r²SCAN run on W6Fe6C in Fd-3m finished: average atomic basin volume of tungsten from Bader analysis = 15.3 Å3, average atomic basin volume of iron from Bader analysis = 10.9 Å3, average atomic basin volume of carbon from Bader analysis = 9.6 Å3
r²SCAN+U run on CaFeLaMoO6 in Pc, no. 7 finished: magnitude of the La quadrupole coupling constant = 51.0 MHz, highest-frequency La NQR line = 10.4 MHz, EFG tensor eigenvalue Vzz for Fe = -2.75 ×10²¹ V/m², EFG asymmetry parameter η at the Fe site = 0.67, EFG tensor eigenvalue Vzz for Mo = -9.68 ×10²¹ V/m², EFG asymmetry parameter η at the Mo site = 0.11
r²SCAN run on AuNi2Ta in I-4m2, no. 119 finished: local magnetic moment on Ta = 0.10 μB
r²SCAN run on AlAu4Ti3 in I4/mmm, no. 139 finished: g(EF) = 0.43 per eV per atom
r²SCAN run on NaLa(NH2)4 in Cc finished: La 5d orbital occupancy per atom = 1.2, lanthanum 5d band centre (filled states only, valence band top at zero) = -2.36 eV, La 4f orbital occupancy per atom = 0.2, lanthanum 4f band centre (filled states only, valence band top at zero) = -1.36 eV, N 2p orbital occupancy per atom = 4.3, nitrogen 2p band centre (filled states only, valence band top at zero) = -2.76 eV
r²SCAN run on Fe5Mn3 in Pmm2, no. 25 finished: average Bader charge of Mn = 0.12 e, average Bader charge of Fe = -0.07 e
r²SCAN+U run on MgO10V4 in P-1, no. 2 finished: mean atomic volume = 13.5 A^3/atom
r²SCAN run on δ-TiU2 finished: g(EF) = 1.39 per eV per atom
r²SCAN+rVV10 shifted to the HSE06 gap run on Cl2FrH in Immm, no. 71 finished: n(0) = 1.57, ion-clamped dielectric constant = 2.48, refractive index at 589 nm = 1.59, birefringence in the long-wavelength limit = 0.152, birefringence value (Δn) at λ = 589 nm = 0.163, Abbe value = 48
r²SCAN + spin-orbit coupling run on Br6In2NaY in R3, no. 146 finished: valence-band spin-splitting energy = 0.00 meV, linear spin-splitting coefficient for holes = 0.07 eV Å, spin splitting of the conduction band = 4 meV, SOC-induced spin-splitting parameter α (conduction band) = 0.11 eV Å
r²SCAN run on Hf3Pd12Zn in P4/mmm, no. 123 finished: g(EF) = 0.36 per eV per atom
r²SCAN run on CaPtSb in Pnma, no. 62 finished: ΔEf = -1.09 eV atom⁻¹
r²SCAN run on CCrGaMo in P-6m2, no. 187 finished: nearest-neighbour Cr–C distance = 2.00 Å, nearest-neighbour Mo–C distance = 2.13 Å, nearest-neighbour Cr–Ga distance = 2.69 Å, nearest-neighbour Mo–Ga distance = 2.75 Å
r²SCAN run on La2O9Tc2 in P-1, no. 2 finished: energy above hull (E_hull) = 0.0 meV/atom, E_coh = 6.01 eV atom⁻¹, density ρ = 5.90 g/cm3
r²SCAN shifted to the HSE06 gap run on ordered Ba0.5Sr0.5TiN2 in P4mm, no. 99 finished: theoretical E_onset − Eg = 0.12 eV, direct absorption onset at α = 10 μm⁻¹ = 3.12 eV, direct absorption coefficient at 589 nm = 7.9 per μm, ideal solar cell efficiency for a 0.5 μm thick absorber with direct absorption only = 21.4 %
r²SCAN run on Ir4La2Sb3Sc in P-4m2, no. 115 finished: average atomic basin volume of lanthanum from Bader analysis = 21.7 Å3, average atomic basin volume of scandium from Bader analysis = 11.0 Å3, average atomic basin volume of iridium from Bader analysis = 24.5 Å3, average atomic basin volume of antimony from Bader analysis = 20.9 Å3
r²SCAN+U run on Mn3(PO4)2 in P21/c finished: hole effective mass along the b axis = 3.5 m_e, hole effective mass mh* at 22° to the [101] axis = 8.0 m_e, hole effective mass mh* at 12° to the [10−1] axis = 32 m_e
r²SCAN run on cubic Laves phase PuRh2 finished: average Bader charge of Pu = 1.25 e, average Bader charge of Rh = -0.63 e
r²SCAN+rVV10 run on H6MgO16S4 in P21/c, no. 14 finished: splitting of the top two valence bands = 0.00 eV
r²SCAN run on pyrite-type As2Pt finished: electron band mass = 0.13 m_e
r²SCAN run on Al7La2Zn in P-4m2, no. 115 finished: first-neighbor distance r(Al–Al) = 2.56 Å, nearest-neighbour Zn–Al distance = 2.61 Å, nearest-neighbour La–Al distance = 3.33 Å
r²SCAN+U run on SrCo6O11 in P63/mmc finished: electron m* (∥ c) = 24 m_e
r²SCAN run on Al5W2 in P4/mbm, no. 127 finished: real permittivity ε′ at 633 nm = -2.5, ε2 at 633 nm = 21
r²SCAN run on Sc2FeSnC in P4/mmm finished: average atomic basin volume of scandium from Bader analysis = 10.9 Å3, average atomic basin volume of iron from Bader analysis = 14.7 Å3, average atomic basin volume of tin from Bader analysis = 31.8 Å3, average atomic basin volume of carbon from Bader analysis = 14.4 Å3